Simulation summary

formula	method	remark	n-type barrier height [eV]	p-type barrier height [eV]
TiN on AlAs(001)	r2SCAN with HSE06 band edges	this method failed a lab check: a barrier's change between two contacts on one III–V crystal; this method failed a lab check: a barrier's change between two nitrides or other such compounds on Si or Ge	1.12	0.87
Er3Si5 on Si(001), with segregated Pt	r2SCAN with HSE06 band edges	this method failed its lab check; 4f levels left out	0.23	0.89